We ran r2SCAN+rVV10 on polar orthorhombic (Pca21) Hf0.5Zr0.5O2 with Sn on 6.25% of the cation sites ((111) film at -2% biaxial strain, one quasi-random Hf15Zr15Sn2O64 cell, lowest unconstrained path found for polarization reversal in 32 formula units) (remark: not checked against measurements) and found that its energy barrier to polarisation reversal, ΔE$_{b}$ is 26.7 meV per formula unit.